Calculated properties

Calculations on MgScIrGe in No. 216 with TASK yield a direction-averaged hole mass mh (harmonic mean) of 0.335 m₀.
Calculations on GaAlSb2 in No. 25 with PBEsol yield a direction-averaged hole mass mh (harmonic mean) of 0.096 m₀, a Hill shear modulus of 30.04 GPa, a VRH Young's modulus of 75.80 GPa, a ν (Hill average) of 0.262 and an empirically predicted hardness HV of 4.537 GPa. In the lab, Al0.5Ga0.5Sb (alloy, F-43m) shows a Knoop hardness of 335 kgf/mm², or 3.29 GPa (polycrystal).
Calculations on Hg2Zn3S2Se3 in No. 160 with r²SCAN (remark: doubtful: the gap is so narrow that the bands may be inverted) yield a direction-averaged hole mass mh (harmonic mean) of 0.173 m₀.
With HSE06, we obtain for NaFeO3 in No. 167 (remark: not the ground state; doubtful) a direction-averaged hole mass mh (harmonic mean) of 1.671 m₀.
Calculations on BiSbIn2S6 in No. 6 with PBEsol (remark: doubtful) yield a direction-averaged hole mass mh (harmonic mean) of 0.852 m₀.
Calculations on HfSnPtSe6 in R3 with LDA yield a direction-averaged hole mass mh (harmonic mean) of 0.496 m₀.
Calculations on KNaTl2Cl4 in No. 10 with r²SCAN yield a direction-averaged hole mass mh (harmonic mean) of 1.104 m₀.
Calculations on RaPdCl6 in No. 166 with optB86b-vdW yield a direction-averaged hole mass mh (harmonic mean) of 1.500 m₀.
Calculations on RbKCdTe2 in I-4m2 with PBEsol yield a direction-averaged hole mass mh (harmonic mean) of 0.491 m₀, a Hill shear modulus of 4.69 GPa, a VRH Young's modulus of 12.80 GPa, an elastic stiffness constant C11 of 27.39 GPa and an elastic stiffness constant C12 of 14.25 GPa.
Calculations on Au2AlGaS4 in No. 82 with r²SCAN yield a direction-averaged hole mass mh (harmonic mean) of 0.474 m₀.
Calculations on RbK4CuO2S in No. 123 with r²SCAN (remark: doubtful) yield a direction-averaged hole mass mh (harmonic mean) of 3.634 m₀.
With PBEsol, we obtain for Li2BiSbTe4 in No. 10 a direction-averaged hole mass mh (harmonic mean) of 0.691 m₀, a Hill shear modulus of 21.15 GPa, a VRH Young's modulus of 52.71 GPa, a ν (Hill average) of 0.246 and a longitudinal sound velocity vl (polycrystalline) of 3.144 km s⁻¹.
With PBEsol, we obtain for MgCd2HgSe4 in No. 156 (remark: doubtful: the gap is so narrow that the bands may be inverted) a direction-averaged hole mass mh (harmonic mean) of 0.107 m₀.
Calculations on Mg2GeSiP4 in No. 82 with PBEsol yield a direction-averaged hole mass mh (harmonic mean) of 0.335 m₀, a Hill shear modulus of 30.96 GPa, a VRH Young's modulus of 81.20 GPa, an elastic stiffness constant C11 of 114.0 GPa and an elastic stiffness constant C12 of 52.53 GPa.
Calculations on ZnCdHfO4 in No. 38 with PBEsol (remark: doubtful) yield a direction-averaged hole mass mh (harmonic mean) of 1.685 m₀.
With vdW-DF3-opt1, we obtain for CdMg3Se2STe in No. 8 (remark: doubtful) a direction-averaged hole mass mh (harmonic mean) of 0.416 m₀.